| crystal | functional | net magnetic moment μ [μB per atom] |
|---|---|---|
| cubic perovskite BaPaO3 | DFT-r2SCAN | 0.00 |